Calculated properties

With PBE0-D3(BJ)/SMD//B3LYP-D4, we obtain for the neutral aqueous hydrolysis of SiH(SiH3)2-H (a molecular model of silicon) at the Si–H bond (6 further explicit waters, in pure water, associative path) (remark: this method missed its lab check) a Gibbs energy of activation at 25 °C taken as the largest increase from the reactants or any preceding minimum of 99.5 kJ/mol and a log10 of the per-bond transition state theory rate in s⁻¹ at 25 °C in pure H2O of -4.6.
With PBE0-D3(BJ)/SMD//B3LYP-D4, we obtain for the aqueous oxidation of the Si-H bond of SiH(NH2)2-H (a cluster model of hydrogen-rich nitride or polysilazane) by H2O2 (3 further explicit waters, etchant at 1 mol/L, an alternative to the lowest path found, multistep oxidation) (remark: this method missed its lab check) a Gibbs energy of activation at 25 °C taken as the largest increase from the reactants or any preceding minimum of 67.4 kJ/mol.
With r²SCAN-D4/SMD//B3LYP-D4, we obtain for H3O⁺-assisted Si–O bond cleavage by H3PO4 in the low-k organosilicate cluster model Si(CH3)3-OSiH3 in aqueous solution (3 further explicit waters, etchant at 1 mol/L, its parts already together, direct path with no adduct) (remark: this method missed its lab check) a Gibbs energy of activation at 25 °C taken as the largest increase from the reactants or any preceding minimum of 101.0 kJ/mol and a decadic logarithm of the Eyring–Polanyi rate per bond in s⁻¹ at 25 °C with the pre-formed etchant complex at 1 mol dm⁻³ of -4.9.
With ωB97M-V/C-PCM//B3LYP-D4, we obtain for the cleavage of the Si–Si bond in the Si cluster model SiH(SiH3)2-SiH3 by aqueous F⁻ (2 further explicit waters, etchant at 1 mol/L, an alternative to the lowest path found, direct path with no adduct) (remark: this method missed its lab check; rough, as a constrained structure stands in for a saddle) a Gibbs energy of activation at 25 °C taken as the largest increase from the reactants or any preceding minimum of 96.7 kJ/mol.
With ωB97M-V/C-PCM//B3LYP-D4, we obtain for the peracetic-acid-mediated oxidation of the Si-C linkage of Si(OH)F2-CH3 (cluster model of low-k OSG) in water (3 further explicit waters, etchant at 1 mol/L, multistep oxidation) (remark: this method missed its lab check; probably too high, as this functional overestimates saddles with a long O-O bond) a Gibbs energy of activation at 25 °C taken as the largest increase from the reactants or any preceding minimum of 136.8 kJ/mol and a log10 of the per-bond transition state theory rate in s⁻¹ at 25 °C in 1 M etchant of -11.2.
With r²SCAN-D4/SMD//B3LYP-D4, we obtain for Si–O bond cleavage in Si(OSiH3)2(OH)-OH (SiO2 cluster model) by HF with H3PO4 in aqueous solution (3 further explicit waters, etchant at 1 mol/L, its parts already together, associative path) (remark: this method missed its lab check) a Gibbs energy of activation at 25 °C taken as the largest increase from the reactants or any preceding minimum of 49.5 kJ/mol and a decadic logarithm of the Eyring–Polanyi rate per bond in s⁻¹ at 25 °C with the pre-formed etchant complex at 1 mol dm⁻³ of 4.1.
Calculations on Si-O bond cleavage in Si(OH)2F-OH by H2F3⁻ in aqueous solution (3 further explicit waters, etchant at 1 mol/L, associative path) with ωB97M-V/C-PCM//B3LYP-D4 (remark: this method missed its lab check) yield a Gibbs energy of activation at 25 °C taken as the largest increase from the reactants or any preceding minimum of 33.1 kJ/mol and a log10 of the per-bond transition state theory rate in s⁻¹ at 25 °C in 1 M etchant of 7.0.
With PBE0-D3(BJ)/SMD//B3LYP-D4, we obtain for Si-N bond breaking by H2O (aqueous, Si3N4 cluster model Si(OH)3-NHSiH3) (1 further explicit water, in pure water, associative path) (remark: this method missed its lab check; ωB97M-V's Si-N barriers are far below those from measured etch rates) a Gibbs energy of activation at 25 °C taken as the largest increase from the reactants or any preceding minimum of 91.6 kJ/mol and a log10 of the per-bond transition state theory rate in s⁻¹ at 25 °C in pure H2O of -3.3.
With r²SCAN-D4/SMD//B3LYP-D4, we obtain for the cleavage of the Ta–O bond by H3PO4 in water for the TaO(OH)2-OTaO(OH)2 cluster model of Ta2O5 (no further explicit waters, etchant at 1 mol/L, an alternative to the lowest path found, a path on which the metal first binds the new group) (remark: this method missed its lab check; the metal has fewer neighbors than in many solids, so may react far more easily than its film; the metal may hold too few waters; ωB97M-V's barriers on metals are below measured ones; forms with a further bridge, which can be much lower, were left out) a Gibbs energy of activation at 25 °C taken as the largest increase from the reactants or any preceding minimum of 76.0 kJ/mol.
With ωB97M-V/C-PCM//B3LYP-D4, we obtain for the aqueous cleavage of the P-O bond of PO(OH)2-OPO(OH)2 (a cluster model of phosphosilicate glass) by F⁻ (3 further explicit waters, etchant at 1 mol/L, an alternative to the lowest path found, dissociative path) (remark: this method missed its lab check; rough, as a constrained structure stands in for a saddle) a Gibbs energy of activation at 25 °C taken as the largest increase from the reactants or any preceding minimum of 120.1 kJ/mol.
With ωB97M-V/C-PCM//B3LYP-D4, we obtain for the aqueous cleavage of the Si-P bond of SiH2(OH)-PH2 (a cluster model of phosphorus-doped silicon) by water (helped by H3PO4) (3 further explicit waters, etchant at 1 mol/L, associative path) (remark: this method missed its lab check) a Gibbs energy of activation at 25 °C taken as the largest increase from the reactants or any preceding minimum of 83.3 kJ/mol and a log10 of the per-bond transition state theory rate in s⁻¹ at 25 °C in 1 M etchant of -1.8.
With ωB97M-V/C-PCM//B3LYP-D4, we obtain for the aqueous cleavage of the B-N bond of B(NH2)2-NHB(NH2)2 (a cluster model of boron nitride) by HF (3 further explicit waters, etchant at 1 mol/L, associative path) (remark: this method missed its lab check; probably overstates the barrier, as another protonated group would leave first) a Gibbs energy of activation at 25 °C taken as the largest increase from the reactants or any preceding minimum of 50.2 kJ/mol and a log10 of the per-bond transition state theory rate in s⁻¹ at 25 °C in 1 M etchant of 4.0.
With ωB97M-V/C-PCM//B3LYP-D4, we obtain for the aqueous cleavage of the Si-O bond of Si(OH)3-OB(OH)2 (a cluster model of borosilicate glass) by HF with H3PO4 (3 further explicit waters, etchant at 1 mol/L, its parts already together, associative path) (remark: this method missed its lab check) a Gibbs energy of activation at 25 °C taken as the largest increase from the reactants or any preceding minimum of 66.9 kJ/mol and a decadic logarithm of the Eyring–Polanyi rate per bond in s⁻¹ at 25 °C with the pre-formed etchant complex at 1 mol dm⁻³ of 1.1.
With DLPNO-CCSD(T)/CBS//B3LYP-D4 plus ωB97M-V/SMD solvation, we obtain for the aqueous SiH2(OH)-H + OH⁻ reaction (Si-H bond broken) (3 further explicit waters, etchant at 1 mol/L, an alternative to the lowest path found, associative path) (remark: this method missed its lab check) a Gibbs energy of activation at 25 °C taken as the largest increase from the reactants or any preceding minimum of 73.0 kJ/mol.
With PBE0-D3(BJ)/SMD//B3LYP-D4, we obtain for the aqueous cleavage of the Ge-N bond of Ge(OH)3-NHGeH3 (a cluster model of germanium oxynitride) by water (3 further explicit waters, in pure water, associative path) (remark: this method missed its lab check) a Gibbs energy of activation at 25 °C taken as the largest increase from the reactants or any preceding minimum of 49.1 kJ/mol and a log10 of the per-bond transition state theory rate in s⁻¹ at 25 °C in pure H2O of 4.2.
Calculations on the aqueous cleavage of the Si-Ge bond of Si(GeH3)(OH)2-GeH3 (a cluster model of SiGe) by F⁻ (6 further explicit waters, etchant at 1 mol/L, associative path) with LC-ωPBE-D3(BJ)/SMD//B3LYP-D4 (remark: this method missed its lab check; ωB97M-V's barriers for Ge and SiGe are far above those from measured etch rates) yield a Gibbs energy of activation at 25 °C taken as the largest increase from the reactants or any preceding minimum of 46.1 kJ/mol and a log10 of the per-bond transition state theory rate in s⁻¹ at 25 °C in 1 M etchant of 4.7.
With ωB97M-V/SMD//B3LYP-D4, we obtain for the aqueous cleavage of the Si-Si bond of SiH(NH2)2-SiH3 (a cluster model of silicon-rich nitride) by F⁻ (3 further explicit waters, etchant at 1 mol/L, associative path) (remark: this method missed its lab check) a Gibbs energy of activation at 25 °C taken as the largest increase from the reactants or any preceding minimum of 56.8 kJ/mol, a log10 of the per-bond transition state theory rate in s⁻¹ at 25 °C in 1 M etchant of 2.8 and a log_10 of the second-order transition-state theory rate constant per bond in M⁻¹ s⁻¹ (25 °C, dilute limit) of 2.8.
With ωB97M-V/C-PCM//B3LYP-D4, we obtain for the reaction of the OH⁻ anion with Si(OSiH3)(OH)2–OSiH3 (model compound for SiO2) that cleaves the Si–O linkage in water (4 further explicit waters, etchant at 1 mol/L, associative path) (remark: this method missed its lab check) a Gibbs energy of activation at 25 °C taken as the largest increase from the reactants or any preceding minimum of 59.8 kJ/mol and a log10 of the per-bond transition state theory rate in s⁻¹ at 25 °C in 1 M etchant of 2.3.
Calculations on the aqueous cleavage of the B-O bond of B(OH)F-OSi(OH)3 (a cluster model of borosilicate glass) by H3PO4 with H3O⁺ (3 further explicit waters, etchant at 1 mol/L, its parts already together, associative path) with r²SCAN-D4/SMD//B3LYP-D4 (remark: this method missed its lab check) yield a Gibbs energy of activation at 25 °C taken as the largest increase from the reactants or any preceding minimum of 50.6 kJ/mol and a decadic logarithm of the Eyring–Polanyi rate per bond in s⁻¹ at 25 °C with the pre-formed etchant complex at 1 mol dm⁻³ of 3.9.
With r²SCAN-D4/SMD//B3LYP-D4, we obtain for the Si-N cleavage reaction in silicon nitride wet etching by aqueous OH⁻ (model cluster SiF3-NHSiH3) (6 further explicit waters, etchant at 1 mol/L, a second alternative to the lowest path found, associative path) (remark: this method missed its lab check; ωB97M-V's Si-N barriers are far below those from measured etch rates) a Gibbs energy of activation at 25 °C taken as the largest increase from the reactants or any preceding minimum of 55.7 kJ/mol.
With ωB97M-V/C-PCM//B3LYP-D4, we obtain for H3PO4-mediated Si–N bond cleavage in the Si(OH)3-NH2 cluster model of SiN_x in water (no further explicit waters, etchant at 1 mol/L, associative path) (remark: this method missed its lab check; ωB97M-V's Si-N barriers are far below those from measured etch rates) a Gibbs energy of activation at 25 °C taken as the largest increase from the reactants or any preceding minimum of 14.7 kJ/mol and a log10 of the per-bond transition state theory rate in s⁻¹ at 25 °C in 1 M etchant of 10.2.
Calculations on Si-N bond breaking by H2O (aqueous, Si3N4 cluster model Si(OH)3-NHSi(OH)3) (3 further explicit waters, in pure water, an alternative to the lowest path found, associative path) with r²SCAN-D4/SMD//B3LYP-D4 (remark: this method missed its lab check; ωB97M-V's Si-N barriers are far below those from measured etch rates) yield a Gibbs energy of activation at 25 °C taken as the largest increase from the reactants or any preceding minimum of 62.8 kJ/mol.
Calculations on the aqueous cleavage of the Zr-O bond of Zr(OH)3-OZr(OH)3 (a cluster model of ZrO2) by HO2⁻ (keeping its O-O bond) (3 further explicit waters, etchant at 1 mol/L, a path on which the metal first binds the new group) with r²SCAN-D4/SMD//B3LYP-D4 (remark: this method missed its lab check; the metal has fewer neighbors than in many solids, so may react far more easily than its film; the metal may hold too few waters; ωB97M-V's barriers on metals are below measured ones; forms with a further bridge, which can be much lower, were left out) yield a Gibbs energy of activation at 25 °C taken as the largest increase from the reactants or any preceding minimum of 37.2 kJ/mol and a log10 of the per-bond transition state theory rate in s⁻¹ at 25 °C in 1 M etchant of 6.3.
Calculations on the cleavage of the Ti–O bond by HF in water for the Ti(OH)3-OTi(OH)3 cluster model of TiO2 (2 further explicit waters, etchant at 1 mol/L, a path on which the metal first binds the new group) with PBE0-D3(BJ)/SMD//B3LYP-D4 (remark: this method missed its lab check; the metal has fewer neighbors than in many solids, so may react far more easily than its film; the metal may hold too few waters; ωB97M-V's barriers on metals are below measured ones; forms with a further bridge, which can be much lower, were left out) yield a Gibbs energy of activation at 25 °C taken as the largest increase from the reactants or any preceding minimum of 57.7 kJ/mol and a log10 of the per-bond transition state theory rate in s⁻¹ at 25 °C in 1 M etchant of 2.7.
With r²SCAN-D4/SMD//B3LYP-D4, we obtain for the aqueous cleavage of the Si-O bond of SiF3-OTi(OH)3 (a cluster model of a silicate of Ti) by F⁻ (3 further explicit waters, etchant at 1 mol/L, associative path) (remark: this method missed its lab check; the metal has fewer neighbors than in many solids, so may react far more easily than its film; the metal may hold too few waters; forms with a further bridge, which can be much lower, were left out) a Gibbs energy of activation at 25 °C taken as the largest increase from the reactants or any preceding minimum of 51.6 kJ/mol and a log10 of the per-bond transition state theory rate in s⁻¹ at 25 °C in 1 M etchant of 3.7.
With ωB97M-V/C-PCM//B3LYP-D4, we obtain for Si–O bond cleavage in Si(OSiH3)2(OH)-OH (SiO2 cluster model) by HF with HCl in aqueous solution (3 further explicit waters, etchant at 1 mol/L, its parts already together, an alternative to the lowest path found, associative path) (remark: this method missed its lab check) a Gibbs energy of activation at 25 °C taken as the largest increase from the reactants or any preceding minimum of 63.7 kJ/mol.
With r²SCAN-D4/SMD//B3LYP-D4, we obtain for the Ti-O hydrolysis step in acidic wet etching of TiO2 (modeled by the Ti(OH)3-OTi(OH)3 cluster) with aqueous H3O⁺ (no further explicit waters, etchant at 1 mol/L, hydrolysis) (remark: this method missed its lab check; the metal has fewer neighbors than in many solids, so may react far more easily than its film; the metal may hold too few waters; with so few waters the barrier may be far off; ωB97M-V's barriers on metals are below measured ones; forms with a further bridge, which can be much lower, were left out) a Gibbs energy of activation at 25 °C taken as the largest increase from the reactants or any preceding minimum of 52.7 kJ/mol and a log10 of the per-bond transition state theory rate in s⁻¹ at 25 °C in 1 M etchant of 3.6.
With ωB97M-V/C-PCM//B3LYP-D4, we obtain for the Si-O hydrolysis step in acidic wet etching of SiO2 (modeled by the SiF3-OSi(OH)3 cluster) with aqueous H3O⁺ (2 further explicit waters, etchant at 1 mol/L, associative path) (remark: this method missed its lab check; probably too high, as the hydronium must stay beside the bond) a Gibbs energy of activation at 25 °C taken as the largest increase from the reactants or any preceding minimum of 76.2 kJ/mol and a log10 of the per-bond transition state theory rate in s⁻¹ at 25 °C in 1 M etchant of -0.6.
Calculations on Si–H bond breaking in the silicon cluster model Si(SiH3)F2–H by the F⁻ anion and NH4⁺ cation in aqueous solution (3 further explicit waters, etchant at 1 mol/L, its parts already together, associative path) with ωB97M-V/SMD//B3LYP-D4 (remark: this method missed its lab check) yield an overall free-energy barrier ΔG‡ (25 °C, largest climb from the reactants or any earlier minimum, even an off-pathway one) of 89.6 kJ/mol and a decadic logarithm of the Eyring–Polanyi rate per bond in s⁻¹ at 25 °C with the pre-formed etchant complex at 1 mol dm⁻³ of -2.9.
With PBE0-D3(BJ)/SMD//B3LYP-D4, we obtain for the aqueous cleavage of the Si-O bond of Si(CH3)(OH)2-OSiH3 (a cluster model of a low-k organosilicate) by acetic acid (3 further explicit waters, etchant at 1 mol/L, associative path) (remark: this method missed its lab check) a Gibbs energy of activation at 25 °C taken as the largest increase from the reactants or any preceding minimum of 85.1 kJ/mol and a log10 of the per-bond transition state theory rate in s⁻¹ at 25 °C in 1 M etchant of -2.1.
Calculations on aqueous Nb-O scission with H2O2 as the etching species (no O-O cleavage, NbO(OH)2-ONbO(OH)2 cluster for Nb2O5) (3 further explicit waters, etchant at 1 mol/L, a path on which the metal first binds the new group) with ωB97M-V/SMD//B3LYP-D4 (remark: this method missed its lab check; another path, with a much lower barrier, may be taken instead; rough, as its top isn't a saddle; the metal has fewer neighbors than in many solids, so may react far more easily than its film; the metal may hold too few waters; ωB97M-V's barriers on metals are below measured ones; forms with a further bridge, which can be much lower, were left out) yield a Gibbs energy of activation at 25 °C taken as the largest increase from the reactants or any preceding minimum of 36.4 kJ/mol and a log10 of the per-bond transition state theory rate in s⁻¹ at 25 °C in 1 M etchant of 6.4.
Calculations on the aqueous Si(OH)2F-CH2SiH3 + NH2O⁻ reaction (Si-C bond broken, SiC or SiCO cluster model) (3 further explicit waters, etchant at 1 mol/L, a second alternative to the lowest path found, direct path with no adduct) with ωB97M-V/C-PCM//B3LYP-D4 (remark: this method missed its lab check) yield a Gibbs energy of activation at 25 °C taken as the largest increase from the reactants or any preceding minimum of 149.6 kJ/mol.